DFT results

- monoclinic hafnium oxide, beryllium replacing hafnium, spin state with total moment 0 μB for defect charge 0 and 1 μB for defect charge -1, metastable form of the defect at charge 0: DFT (r2SCAN) (remark: it has rearranged away from the named sites; the same atoms are lower as another defect; one charge is never the lowest (negative U); one vibration describes it poorly; such values missed their lab check) effective phonon energy (charge 0, along the 0/-1 configuration coordinate) 43 meV, effective phonon energy (charge -1, along the 0/-1 configuration coordinate) 28 meV